Computed values

atomic H on the Cl-terminated Si(111) surface, with every outermost Si atom capped by one Cl, coverage 0.87 per nm², reacted: HCl (with Cl from the surface, unbound) | rev-vdW-DF2//r2SCAN+rVV10 (remark: not checked against measurements; other products may be lower) | reactive adsorption energy from the gas (negative if exothermic): -0.77 eV
H2O adsorbed on dehydrated a-SiO2 with strained, exposed Si sites and a free OH density of 1.4 nm⁻², coverage 0.69 per nm², reacted: split into OH (on Si) and H (on O), 1 O-H bond opened | HSE06-D3//r2SCAN+rVV10 (remark: the same calculation in r2SCAN+rVV10 missed its lab check; one small patch, and a learned potential made the glass; the surface is metastable, as it has a lower form; other products may be lower) | reactive adsorption energy from the gas (negative if exothermic): -1.94 eV